Calculated properties

Si, complex of an interstitial Mn atom and a substitutional Au atom, charge +1, spin 3/2, about C3v symmetry, nucleus: Si with 4 Si at 2.34 to 2.35 Å, 4.84 Å from the atom with the most spin, mean of 3 alike; DFT-HSE06 (remark: may be spin-contaminated; sensitive to the k-mesh; the isotropic part lacks core polarization); ²⁹Si Fermi contact term: -6.24 MHz; anisotropic ²⁹Si hyperfine constant b (A∥ = a + 2b): -0.32 MHz
4H-SiC [P6₃mc], complex of P on the C site and F on the C site, 4H polytype, charge +1, spin 1/2, on the quasi-cubic site of C and the quasi-cubic site of C, about C1 symmetry, nucleus: Si with 3 C at 1.86 to 1.88 Å, with the most spin; PBEsol on HSE06 geometries (remark: the isotropic part lacks core polarization); ²⁹Si Fermi contact term: -297 MHz; anisotropic ²⁹Si hyperfine constant b (A∥ = a + 2b): -46.4 MHz